| Crystal | Space group | Case | Functional | Remark | Result | experiment |
|---|---|---|---|---|---|---|
| (11-20) GaInAsSb surface | R3m, no. 160 | film 8.5 angstroms in thickness | DFT (LDA) | - | ionisation energy 4.93 eV | - |
| (111) antifluorite magnesium germanide surface | Fm-3m, no. 225 | film 11.0 angstroms in thickness | WC | - | electron affinity χ 2.83 eV | - |
| RbAlO2 (rubidium aluminate) | Pna21, no. 33 | (010) surface, film 4.0 angstroms in thickness | HSE06@PBE | - | computed min. direct gap 3.767 eV | - |
| GaAl5N6 | - | (10-10) film, about 9 Å thick ({11-20} on the underlying hexagonal axes) | rSCAN | - | computed min. direct gap 3.305 eV | - |
| (11-20) Sn2CuAu surface | P-3m1, no. 164 | film 8.6 angstroms in thickness | DFT-PBE | - | surface energy per unit area 0.67 J/m2 | - |
| Pb4SnS2Te3 | C2/m | neutral Sn-on-Te antisite (site 1 of 2), 30-atom cell | DFT-PBEsol | doubtful: the cell's symmetry or starting geometry may have kept it from a lower structure | average outward displacement of the defect's nearest neighbors -0.079 Å; largest displacement magnitude among host-lattice atoms 0.133 Å | - |
| Sn3Ge | P-4m2 | under -1.6% of biaxial strain in the (001) plane | DFT-r2SCAN | - | electronic DOS in a window of about ±0.4 eV centered on the Fermi energy 0.071 states/eV per atom | - |
| (100) GaNi2Sb surface | Pmn21, no. 31 | film 3.7 angstroms in thickness | DFT-PBE | doubtful: it includes the strain energy of another functional's geometry | surface energy per unit area 0.85 J/m2 | - |
| (11-20) MoHfN2 surface | P-6m2, no. 187 | film 7.4 angstroms in thickness | DFT-PBEsol | - | surface energy per unit area 1.76 J/m2 | - |
| (001) cubic titanium monocarbide surface | - | film 12.9 angstroms in thickness | DFT-PBEsol | - | surface energy per unit area 1.88 J/m2 | TiC (Fm-3m): mean surface energy 1.19 J/m² (face) |
| (111) B32 CdLi surface | - | film 15.3 angstroms in thickness | DFT-PBEsol | - | computed VBM–CBM gap 0.00 eV | - |
| Bi3Sb3Se4Te5 | P1, no. 1 | As at the Se position (next to 3 Bi), on 1 of 8 sublattice sites | PBE+D3(BJ) | - | computed energy separation between the highest filled and lowest empty states 0.000 eV | - |
| GeSb2Se4 | R3m | sheet, 1 layer | DFT (LDA) | - | enthalpy of formation -0.17 eV/atom | - |
| (0001) corundum-type indium(III) oxide surface | - | film 7.4 angstroms in thickness | HSE06@PBE | - | electron affinity χ 4.94 eV | In2O3 (Ia-3): electron affinity 4.5 eV |
| (11-20) hcp elemental silver surface | - | film 8.8 angstroms in thickness | rev-vdW-DF2 | doubtful | electronic DOS in a window of about ±0.2 eV centered on the Fermi energy 0.202 states/eV per atom | - |
| Al2NP | P3m1, no. 156 | Ge at the P position, on 1 of 9 sublattice sites | DFT-r2SCAN | - | lattice parameter a 3.448 Å; c lattice constant 5.821 Å; ⟨dNN⟩ (dopant site, 4-fold coordination) 2.339 Å; relative variation of the volume per atom 0.298 % | - |
| SiGe | R3m, no. 160 | P at the Si position (next to 1 Ge and 3 Si), 12.5% P doping, in-plane biaxial strain of +0.5%, (0001) orientation (pseudocubic {111}) | DFT-PBEsol | - | lattice parameter a 7.875 Å; c lattice constant 9.532 Å; ⟨dNN⟩ (dopant site, 4-fold coordination) 2.386 Å; relative variation of the volume per atom -0.536 % | - |
| Ag3Ca3AsP2 | P-62m, no. 189 | - | DFT-PBEsol | - | bulk elastic modulus 76 GPa | - |
| (100) IrTiO4 surface | Cmmm, no. 65 | film 12.7 angstroms in thickness | r2SCAN+D3(BJ)-ATM | - | computed VBM–CBM gap 0.00 eV | - |
| Li2BeSiO4 | C2221 | F substituting for O (site 1 of 2), 12.5% F | DFT-PBEsol | - | lattice parameter a 7.000 Å; unit-cell parameter b 7.169 Å; c lattice constant 6.135 Å; ⟨dNN⟩ (dopant site, 2-fold coordination) 1.688 Å; relative variation of the volume per atom 5.632 % | - |
| CaAl2CGe | P3m1 | neutral Ge vacancy, 30-atom cell, from the pure elements | DFT (LDA) | doubtful: it includes the strain energy of another functional's geometry | defect formation energy 1.57 eV | - |
| (110) AlGaRu2 surface | P4/mmm, no. 123 | film 8.4 angstroms in thickness | DFT-PBEsol | - | computed VBM–CBM gap 0.00 eV | - |
| In2AlGaSe2Te2 | Pm | - | PBE+D3(BJ) | doubtful: the gap is so narrow that the bands may be inverted | effective mass of electrons 0.07 m_0 | - |
| GaIn2Al2As2Sb3 | Pm, no. 6 | - | DFT-r2SCAN | - | enthalpy of formation -0.31 eV/atom | - |